DFT results

orthorhombic Tl2Cu2SnTe4 (Fmm2) was studied in HSE, where its computed E_gap equals 0.95 eV. rhombohedral ScTiN2 (R-3m) (spin-orbit: if heavy) was studied in r²SCAN, where its minimum over directions of the phonon-limited resistivity ρ at 300 K (r2SCAN, with SOC correction if any) equals 14.61 μΩ·cm, its ρ_max/ρ_min over directions (r2SCAN, SOC-corrected where applicable) equals 1.07, its ρph(77 K) from Ziman's formula (r2SCAN, with any SOC correction) equals 0.74 μΩ·cm, its r2SCAN phonon-limited temperature coefficient of resistivity α at 300 K with any correction for spin-orbit coupling equals 0.489 % per K, its Drude relaxation time at 300 K (r2SCAN, with any spin-orbit correction) equals 9.7 fs and its unscreened free-carrier plasma energy (r2SCAN meta-GGA, any SOC correction included) equals 5.74 eV. Within r²SCAN, the orthorhombic Ni2Pd(110) surface (Immm) is found to have a work function φ of 4.77 eV. Within r²SCAN, the orthorhombic Lu2Te3(010) surface (Fddd) is found to have an ionization potential of 5.25 eV. Within Boltzmann equation in PET-OMat, on a structure that the potential relaxed and DFT didn't, triclinic MgMn2(PO4)2 (P-1) (temperature: 300) (remark: without scattering by spins) is found to have a κ_lat along the b axis at 300 K from the phonon Boltzmann equation with a machine-learned potential of 3.77 W m-1 K-1 and a lattice thermal conductivity along the c axis at 300 K (BTE, MLIP) of 2.89 W m-1 K-1. Within HSE, HfNF (P21/c) is found to have a computed Eg^dir of 4.15 eV and a bandgap calculated with spin–orbit coupling (SOC) of 3.68 eV. trigonal K4Hf5O12 (P-3m1) (temperature: 300, mass of: K, mass: 132.9) was studied in Boltzmann equation in r2SCAN, with K's mass set to 132.9, where its orientation-averaged phonon thermal conductivity at 300 K from the Boltzmann transport equation using r²SCAN and a modified mass for one element equals 3.17 W m-1 K-1, its largest principal value of the r2SCAN BTE lattice thermal conductivity tensor at 300 K with the mass of one element artificially altered equals 3.67 W m-1 K-1, its smallest principal component of the lattice thermal conductivity tensor at 300 K from the Boltzmann transport equation with r²SCAN and a modified mass for one element equals 2.18 W m-1 K-1, its κL,max/κL,min at 300 K (r²SCAN, BTE, mass of one element modified) equals 1.68, its direction-averaged κL at 300 K without isotope scattering (r2SCAN phonon BTE, modified atomic mass for one element) equals 3.19 W m-1 K-1 and its mean fractional linewidth ⟨Γ/ω⟩ at T = 300 K from the phonon BTE (r2SCAN, one element assigned a different mass) equals 2.78 %. Sc3Mg4Al (Immm) was studied in r2SCAN, from the optical spectrum, where its free-carrier plasma energy equals 3.32 eV.